Calculations on TiCpCl2 adsorbed on Si/Ti-terminated Ti5Si3(0001) with rev-vdW-DF2 (remark: the program warned about an electronic state; an adsorbate's ring lies on the surface, and has nearly left its metal) yield a shortest bond from adsorbate Ti to surface Ti of 2.57 Å, a shortest bond from adsorbate Ti to surface Si of 2.70 Å, a shortest bond from adsorbate C to surface Ti of 2.26 Å, a shortest bond from adsorbate Cl to surface Ti of 2.42 Å, a longest C-C bond length within the adsorbate of 1.46 Å and a Ti-C bond length within the adsorbate of 2.54 Å.